Calculated properties

According to r2SCAN, monoclinic HfZr₂Ni₂Pd₂As₄ (Pm, #6) has a hafnium 5d density of states at the Fermi energy per eV per hafnium atom of 0.20, a zirconium 4d density of states at the Fermi energy per eV per zirconium atom of 0.19, a nickel 3d density of states at the Fermi energy per eV per nickel atom of 0.13, a palladium 4d density of states at the Fermi energy per eV per palladium atom of 0.069, an arsenic 4s density of states at the Fermi energy per eV per arsenic atom of 0.004 and an arsenic 4p density of states at the Fermi energy per eV per arsenic atom of 0.061.
According to r2SCAN, LiBi2TaS6 (R3) has a m*_DOS (electrons) of 2.5 m_e, an effective density of states in the conduction band at 300 K of 1e+20 cm⁻³, an energy separation to the next conduction band of 0.18 eV, a hole eff. mass of 0.85 m_e, a hole density-of-states effective mass of 2.9 m_e and a valence band effective density of states Nv at 300 K of 1.2e+20 cm⁻³.
According to r²SCAN+rVV10, orthorhombic C₆H₈CdN₁₀O₂ (Fdd2, #43) has an energy separation between the two highest valence bands of 0.00 eV.
At the r²SCAN+rVV10 level, triclinic C₁₅H₁₃NO₅S (P1̄, #2) shows an avg. Bader vol. (C) of 10.1 Å3, an avg. Bader vol. (H) of 5.9 Å3, an avg. Bader vol. (O) of 16.8 Å3, an avg. Bader vol. (N) of 7.1 Å3 and an avg. Bader vol. (S) of 15.7 Å3.
At the r2SCAN level, cubic MnNiCuGa intermetallic (F4̄3m, #216) shows a manganese 3d density of states at the Fermi energy per eV per manganese atom of 0.44, a nickel 3d density of states at the Fermi energy per eV per nickel atom of 0.47, a copper 3d density of states at the Fermi energy per eV per copper atom of 0.13, a gallium 4s density of states at the Fermi energy per eV per gallium atom of 0.057 and a gallium 4p density of states at the Fermi energy per eV per gallium atom of 0.40.
At the r²SCAN+U+rVV10 level, cubic cesium rubidium chromium chloride (Cs₂RbCrCl₆) (Fm3̄m, #225) shows an electron effective mass of 15.00 m_e.
According to r²SCAN+rVV10, V2S (P4/nmm) has a maximum ρλ over the transport axes of 66.3 ×10⁻¹⁶ Ω m².
According to r2SCAN, tetragonal indium selenide (In₅Se) (P4/mmm, #123) has an indium 5s density of states at the Fermi energy per eV per indium atom of 0.096, an indium 5p density of states at the Fermi energy per eV per indium atom of 0.25 and a selenium 4p density of states at the Fermi energy per eV per selenium atom of 0.16.
At the r²SCAN shifted to the HSE06 gap level, trigonal La₃Ga₅GeO₁₄ (P321, #150) shows a refractive index in the long-wavelength limit of 1.89, an electronic part of the relative permittivity (εel) of 3.56, a n at 589 nm of 1.91, a Δn (long-wavelength limit) of 0.008, a birefringence at a wavelength of 589 nm of 0.007 and an Abbe coefficient of 45.
According to r2SCAN, monoclinic Ni₈SbAs₂ (C2/m, #12) has a minimum nickel–arsenic bond distance d_min of 2.28 Å and a minimum nickel–antimony bond distance d_min of 2.45 Å.
According to r2SCAN, orthorhombic barium nickel hafnium sulfide (BaNiHfS₃) (Cmcm, #63) has a solar absorptance of an opaque sample of 65 %, a visible light transmittance of a 10 nm film of 36 %, a hyperbolic spectral bandwidth Δ(ħω) of 0.00 eV and an interband ε2 averaged over 800–2500 nm of 4.2.
According to r²SCAN+rVV10 shifted to the HSE06 gap, C6H4Cl2N2NiO (P2/c) has a refractive index in the long-wavelength limit of 1.94, an electronic part of the relative permittivity (εel) of 3.77, a n at 589 nm of 2.03, a Δn (long-wavelength limit) of 0.400, a birefringence at a wavelength of 589 nm of 0.465 and an absorption threshold for vertical transitions at α = 1 μm⁻¹ of 2.85 eV.
According to r2SCAN, Zr3Rh2PdIn2Al (Amm2) has an average QTAIM charge of Zr of 1.58 e, an average QTAIM charge of Rh of -1.96 e, an average QTAIM charge of Pd of -1.79 e, an average QTAIM charge of In of -0.17 e and an average QTAIM charge of Al of 1.33 e.
At the r²SCAN+rVV10 level, K2AuAlCl6 (C2) shows an energy separation between the two highest valence bands of 0.00 eV.
At the r²SCAN + SOC level, tetragonal ScCr₄Al₈ intermetallic (I4/mmm, #139) shows a magnetic anisotropy energy density of -0.40 MJ/m³ and a magnetic anisotropy energy (MAE) of -0.13 meV per magnetic atom.
According to r2SCAN, cubic Ca₃AsN has a shear elastic modulus of 57.0 GPa, a Young's modulus E of 133 GPa, a Poisson's ratio ν of 0.17, a volumetric mass density of 3.26 g/cc, a bulk modulus (K) of 66.4 GPa and a universal elastic anisotropy index of 0.06.
According to r2SCAN, monoclinic Nb₄C₃N (P2/c, #13) has an optical absorption per unit volume of a small spherical particle in water between 400 and 700 nm of 23 μm²/μm³ and an optical absorption per unit volume of a small spherical particle in water between 700 and 1350 nm of 3.1 μm²/μm³.
At the HSE06 level, monoclinic C₆H₈CoO₄ (P2/c, #13) shows a calculated energy gap of 5.19 eV.
At the r2SCAN level, Sn3B4O9 (P21/c) shows a m*_DOS (electrons) of 1.9 m_e, an effective density of states in the conduction band at 300 K of 6.8e+19 cm⁻³, an energy separation to the next conduction band of 0.14 eV, a hole eff. mass of 1.4 m_e, a hole density-of-states effective mass of 1.6 m_e and a valence band effective density of states Nv at 300 K of 5.2e+19 cm⁻³.
According to r2SCAN, Ag4AuGa (Amm2) has an interband ε2 at 3 eV of 4.0 and an interband ε2 at 5 eV of 4.5.
At the r²SCAN+rVV10 shifted to the HSE06 gap level, rhombohedral rubidium potassium cadmium arsenide (Rb₂K₂CdAs₂) (R3̄m, #166) shows a calculated absorption onset relative to the band gap of 0.72 eV, an absorption threshold for vertical transitions at α = 10 μm⁻¹ of 2.48 eV, a direct-transition absorption coefficient α(589 nm) of 3.4 per μm and an ideal solar cell efficiency η (thickness L = 0.5 μm, direct absorption) of 15.7 %.
According to r2SCAN, CsVP2S7 (C2) has a magnitude of CQ(V) of 9.51 MHz, a highest ν_NQR(V) of 2.03 MHz, a principal EFG component Vzz at the P site of 3.20 ×10²¹ V/m² and a P-site field-gradient asymmetry parameter of 0.31.
According to r²SCAN+U, trigonal CoRhTeO₆ (P3̄1c, #163) has a ΔHf of -1.13 eV/atom.
According to r2SCAN, tetragonal TiV₂Ru₃ intermetallic (P4/mmm, #123) has a ΔHf of -0.47 eV/atom.
At the r2SCAN level, hexagonal hafnium manganese antimonide (Hf₆MnSb₂) (P6̄2m, #189) shows a compression modulus of 120 GPa.
According to r²SCAN+rVV10, monoclinic sodium copper zinc chloride (NaCuZn₂Cl₆) (C2/c, #15) has an average QTAIM charge of Na of 0.88 e, an average QTAIM charge of Cu of 0.66 e, an average QTAIM charge of Zn of 1.18 e and an average QTAIM charge of Cl of -0.65 e.
According to r2SCAN, Sc6AsSe5 (C2/m) has a minimum scandium–arsenic bond distance d_min of 2.62 Å and a minimum scandium–selenium bond distance d_min of 2.74 Å.
According to r²SCAN+rVV10, monoclinic C₁₆H₁₂BClN₂ (P2₁, #4) has an energy separation between the two highest valence bands of 0.00 eV.
At the r2SCAN level, CaGeO3 wollastonite (P-1) shows a linear pressure coefficient of Eg of 35.7 meV/GPa, a calculated bandgap volume deformation potential αV of -3.08 eV, a calculated logarithmic volume derivative of the minimum direct bandgap of -3.63 eV and a bulk modulus (K) of 86.3 GPa. Experimentally, it has a bulk modulus of 82 GPa (wollastonite).
At the r²SCAN shifted to the HSE06 gap level, tetragonal Li₂EuSiO₄ (I4̄2m, #121) shows a refractive index in the long-wavelength limit of 1.75, an electronic part of the relative permittivity (εel) of 3.05, a n at 589 nm of 1.78, a Δn (long-wavelength limit) of 0.007, a birefringence at a wavelength of 589 nm of 0.004 and an Abbe coefficient of 26.
According to r2SCAN, orthorhombic titanium iridium carbide (Ti₄IrC₂) (Cmcm, #63) has an interband ε2 at 3 eV of 18 and an interband ε2 at 5 eV of 10.
According to r2SCAN, tetragonal yttrium palladium platinum germanide (Y₂PdPt₃Ge₄) (P4̄m2, #115) has a density of states at the Fermi level of 0.49 per eV per atom.